Formula	System	Method	Remark	Result
gas-phase dissociative ionization e⁻ + B(vinyl)Cl2 → BCl2⁺ + C2H3 + 2 e⁻	-	r²SCAN-D4//ωB97X-D3(BJ)	not checked against measurements	0 K thermochemical threshold energy 12.10 eV
ScF₃(100) (6-fold coordinated site)	reaction Sc(CH3)* + 2 F* → Sc vacancy + ScF2(CH3)(g) at a top Sc atom (originally bonded to 6 F), surface unit cell of 1.62 nm²	ωB97M-V//r²SCAN+rVV10	not checked against measurements; includes a rearrangement of the surface; the vacancy's form may be peculiar to r2SCAN+rVV10	energy required for desorption of the etch product 4.55 eV
the gas-phase reaction Cu4Cl4 → 4 CuCl	-	ωB97M-V//PBE0-D3(BJ)	not checked against measurements	ΔH_diss(298 K) 724.7 kJ mol⁻¹
Ir(111) with its terrace covered by 1.0 Cl per nm²	etch step *Ir + *Cl → IrCl(g) (the Ir is an adatom, and takes Cl from the terrace), surface unit cell of 1.02 nm²	r²SCAN+rVV10	the saddle may be that of another motion	transition-state Bader charge of the reacting Cl atom -0.43 e
amorphous SiO2 with 4.1 OH per nm²	surface O atom (bonded to H and Si, and to Nb of the adsorbate; donating an H bond to O; 0.1 Å below the adsorbate-free surface's top heavy atom) beside intact adsorbed NbCl5, coverage 0.69 per nm²	HSE06 ΔSCF on r²SCAN+rVV10 geometries	its lab check passed, but had no case like this; one small patch, and a learned potential made the glass; the surface is metastable, as it has a lower form	O 1s core ionization energy (relative to the vacuum level of the surface with no adsorbate, calibrated using one experimental peak) 538.60 eV; XPS chemical shift of O 1s from the substrate component 0.43 eV
4H-silicon carbide	Sb at the Si position, site 2b, first coordination shell 4 × C, average site–C distance 1.89 Å	hybrid DFT (HSE06)	-	shortest Sb–C separation, defect charge +1 2.05 Å; Sb displacement from the ideal lattice site, charge state +1 0.00 Å
gaseous InCl3	name: indium trichloride	ωB97M-V//ωB97X-D3(BJ)	-	In 5s contribution to the orbital occupied by the extra electron at the optimized anion geometry 40 %; Cl 3p contribution to the orbital occupied by the extra electron at the optimized anion geometry 32 %; In 5p contribution to the orbital occupied by the extra electron at the optimized anion geometry 20 %; proportion of the added electron's orbital lying outside the occupied shells of the free atoms at the optimized anion geometry 6 %; root-mean-square (RMS) radius of the orbital occupied by the extra electron in the geometry-optimized anion 2.1 Å
a-Si₃N₄ surface bearing 4.3 NH₂ groups and 4.3 NH groups per nm²	reaction N-H* + Hf(NMe2)4 → N-Hf(NMe2)3* + HNMe2 (Hf(NMe2)4 = tetrakis(dimethylamido)hafnium) at a full inhibitor layer of HCOOH (bound by HCOOH + NH2* → CHO2* + NH3; 4.3 per nm²), less one molecule per cell,, 1.16 nm² supercell, gas pressure 10 Pa	transition-state theory on r²SCAN+rVV10	not checked against measurements; an unconfirmed saddle; its edge-sharing tetrahedra may be unusually reactive; one patch of a glass that a learned potential made; the slab has a lower form; with estimated vibrations	Arrhenius parameter Ea for the rate constant from the adsorbed state at 250 °C 0.63 eV; log10 A (s⁻¹), reaction from the adsorbed state, 250 °C 13.1; log10 k_fwd (k_fwd in s⁻¹, adsorbed reactant) at 250 °C 7.1; log10(k_rev/s⁻¹) at 250 °C 8.7; log10 of the fraction of impinging molecules that react at 250 °C -5.3